Calculated properties

r2SCAN+SOC run on tetragonal Pt6RhV in P4/mmm finished: orbital moments (spins along c, Rh) = 0.046 μB, orbital moments (spins along [110], V) = 0.086 μB, orbital moments (spins along [110], Rh) = 0.070 μB